First-principles data

With DFT (r2SCAN), we obtain for tetragonal InN5Sc4 (I4/m) an E_form of -1.72 eV atom⁻¹.